Simulation summary

| Compound | Space group | System | Functional | Calculated smallest direct gap [eV] |
|---|---|---|---|---|
| HfSSe | No. 8 | 2D form, 2L | HSE06@PBE | 1.595 |
| ordered Ge$_{0.25}$Si$_{0.75}$(100) surface | No. 42 | 5.8 Å film with H-terminated surfaces | GGA-PBE | 1.920 |
| MoSSe | Imm2 | sheet, 2 layers | SCAN | 1.568 |
| ordered InP$_{0.75}$As$_{0.25}$(010) surface | No. 8 | film thickness 6.3 Å | HSE06@PBE | 1.894 |